DFT results

Formula	Space group	Case	Theory	Result
SrLa3Mn3CrO12	R3	-	r2SCAN+U	single-axis rms displacement u_rms (Sr, 298 K) 0.079 angstrom; single-axis rms displacement u_rms (La, 298 K) 0.072 angstrom; single-axis rms displacement u_rms (Mn, 298 K) 0.055 angstrom; single-axis rms displacement u_rms (Cr, 298 K) 0.054 angstrom; single-axis rms displacement u_rms (O, 298 K) 0.090 angstrom
BiGaTeO6	P312	holes	HSE06+SOC	thermopower at 600 K for a doping level of 1e+18 cm⁻³ 580 μV K⁻¹; thermopower at 600 K for a doping level of 1e+19 cm⁻³ 383 μV K⁻¹; thermopower at 600 K for a doping level of 1e+20 cm⁻³ 198 μV K⁻¹; thermopower at 600 K for a doping level of 1e+21 cm⁻³ 86 μV K⁻¹
melilite-type Nd2Be2SiO7	-	-	r2SCAN	total (electronic + ionic) dielectric constant 10.3
Ta2C	Pbcn	-	r2SCAN	rms vibrational amplitude of Ta in the a direction at 298 K 0.049 angstrom; rms displacement of Ta along the b axis at 298 K 0.049 angstrom; root-mean-square displacement of tantalum along the c axis at 298 K 0.050 angstrom; rms vibrational amplitude of C in the a direction at 298 K 0.059 angstrom; rms displacement of C along the b axis at 298 K 0.059 angstrom; root-mean-square displacement of carbon along the c axis at 298 K 0.056 angstrom